DFT results

InIr3B2 (P-62m) was studied in r²SCAN, where its shear modulus equals 96 GPa and its Young's modulus equals 257 GPa. Al2ZnGeSe6 (P21212) was studied in r²SCAN+rVV10, where its magnetic moment equals 0.00 μB per atom. Within r²SCAN+rVV10, GeW2O6 (P21/c) is found to have a magnetic moment of 0.00 μB per atom. NbBiO5 (P-1) was studied in r²SCAN+rVV10, where its density equals 6.56 g/cm³, its energy above competing phases equals 36 meV/atom and its cohesive energy equals 5.36 eV/atom. ThCaSrTe4 (P2/m) was studied in r²SCAN+rVV10, where its formation energy equals -1.70 eV per atom. CoCuO2 (I213) was studied in r²SCAN+U, where its largest atomic moment equals 2.76 μB, its magnetisation equals 0.00 T and its lead of parallel spins over the best other order equals -110 meV per magnetic atom. Within r²SCAN+rVV10, the (001) surface of ZnGeSb2 (Pmma) is found to have a surface energy of 0.61 J/m². Ga3Cr2Si (Aem2) was studied in r²SCAN, where its largest atomic moment equals 3.34 μB, its magnetisation equals 0.00 T, its size of the spin polarisation at Fermi level equals 0.00 % and its lead of parallel spins over the best other order equals -180 meV per magnetic atom.